Li4(OH)3Cl (No. 11) was studied in DFT-r2SCAN, where its nearest neighbours (O–H) equals 0.96 Å, its nearest neighbours (Li–O) equals 1.92 Å and its nearest neighbours (Li–Cl) equals 2.39 Å.

Within DFT-r2SCAN, laffittite (AgHgAsS3) is found to have a nearest neighbours (As–S) of 2.26 Å, a nearest neighbours (Hg–S) of 2.45 Å and a nearest neighbours (Ag–S) of 2.51 Å.